| compound | symmetry | case | theory | remark | result |
|---|---|---|---|---|---|
| orthorhombic Hf2ZrTiO8 | #47 | - | MACE-MPA-0+D3(BJ) (machine-learned potential) | - | E_f -3.54 eV atom⁻¹ |
| tetragonal germania | - | point defect Al(Ge), 1 in 8 | PBE+D3 | doubtful: it includes the strain energy of another functional's geometry | substitution energy -2.24 eV |
| rhombohedral FeNiSi4 | #166 | (11-20) slab, 5.7 Å film | DFT-LDA | doubtful | vacuum work function 4.98 eV |
| monoclinic hafnium diselenide | #14 | - | PET-OMAD-S (machine-learned potential) | - | mean atomic volume 22.1 Å³/atom |
| InGaSb2 | P3m1 | - | DFT (PBE) | - | E_f -0.11 eV atom⁻¹ |
| rhombohedral MgSnAs2 | #160 | (11-20) slab, 6.4 Å film | BLYP | - | conduction band minimum below the vacuum level 4.67 eV |
| trigonal ordered In0.5Al0.5Sb | #156 | (11-20) slab, 4.5 Å film | DFT-LDA | doubtful: it includes the strain energy of another functional's geometry | surface formation energy 0.47 J m-2 |
| rhombohedral MgSeO | #146 | point defect N(O) (site 2 of 2), 1 in 8 | DFT (PBEsol) | doubtful: it includes the strain energy of another functional's geometry | substitution energy 3.76 eV |